Simulation summary

compound, space group, method, Cu-projected mean phonon frequency [cm^-1], Cd-projected mean phonon frequency [cm^-1], Ge-projected mean phonon frequency [cm^-1], Te-projected mean phonon frequency [cm^-1], Se-projected mean phonon frequency [cm^-1]
orthorhombic Cu2CdGeTe2Se2, Fmm2, r2SCAN+rVV10, 122, 95, 183, 119, 150